Computed values

[r²SCAN+rVV10] amorphous HfO2 with 6.7 F per nm², Si atom (bonded to N and 3 C; one of 2 alike) of intact adsorbed SiMe3(NHSiMe3), coverage 0.84 per nm² (remark: one small patch, and a learned potential made the glass; the surface is metastable, as it has a lower form): bond length d(Si-N) = 1.83 angstrom, distance from Si to its nearest bonded C neighbour = 1.86 angstrom, longest Si–C bond length = 1.88 angstrom, height above the topmost non-hydrogen atom of the adsorbate-free surface = 0.8 angstrom
[r²SCAN+rVV10] Ru(0001), with a full layer of H in fcc hollows, Si atom (in a molecule with no bond to the surface; bonded to N and 3 C) of intact adsorbed SiMe3(NMe2), coverage 0.99 per nm²: bond length d(Si-N) = 1.76 angstrom, distance from Si to its nearest bonded C neighbour = 1.86 angstrom, longest Si–C bond length = 1.88 angstrom, height above the topmost non-hydrogen atom of the adsorbate-free surface = 4.5 angstrom
[r²SCAN+rVV10] bare Pt(111) surface, Si atom (bonded to N and 3 C) of intact adsorbed SiMe3(NMe2), coverage 0.94 per nm²: bond length d(Si-N) = 1.85 angstrom, distance from Si to its nearest bonded C neighbour = 1.85 angstrom, longest Si–C bond length = 1.88 angstrom, height above the topmost non-hydrogen atom of the adsorbate-free surface = 3.5 angstrom